DFT results

The (010) surface plane of Sr2ScBiO6 in No. 14 (thickness t = 8.7 Å) was studied in PBEsol, where its ionization potential equals 5.96 eV.